Calculated properties

compound  symmetry  theory  result
SbAlO2S  No. 99  r²SCAN  harmonic average of the effective mass of holes over crystal directions 0.475 m0
HfSe2IBr  C2  HSE06+D3(BJ)  harmonic average of the effective mass of holes over crystal directions 1.174 m0; ΔE_mix vs. C2/m HfSe2I2 and C2/m HfSe2Br2 11.62 meV/atom